Computed values

[r2SCAN+rVV10] LuS2 (P4/nmm), (210) surface (remark: perhaps lowered by a distortion): surface energy = 0.7 J/m2
[isotropic Eliashberg theory in r2SCAN] Zr7TaN8 (P-6m2): superconducting temperature by isotropic Eliashberg theory = 3.2 K
[r2SCAN+rVV10] CsAg3Hg2SnAs4Te2Se10 (C2): net moment = 0.0 μB/atom
[DFT-r2SCAN] V15F32 (P-1) (remark: the magnetic order is undecided): largest atomic moment = 2.28 μB, magnetisation = 0.94 T, lead of parallel spins over the best other order = 1 meV per magnetic atom